bare TiN(100) versus amorphous SiO2 with 4.1 OH per nm², initial uptake of HfCl4 after the inhibitor ethanol (100 Pa; a full layer wherever it stays), precursor at 10 Pa / transition-state theory on optB88-vdW//r2SCAN+rVV10 (no better than guessing on published processes) (remark: r2SCAN+rVV10 missed its lab check on sticking probabilities; first steps on ideal surfaces, not a film's selectivity; one patch of a glass that a learned potential made; the slab has a lower form; this approach missed its lab check on selectivity; uptake on TiN(100) is rough) / decades of uptake selectivity, TiN(100) over SiO2, at 150 °C: -16.3 / decades of uptake selectivity, TiN(100) over SiO2, at 250 °C: -14.0